ZrIrGa2 (Cmcm, orthorhombic) by PBEsol => θD from elastic constants 317.5 K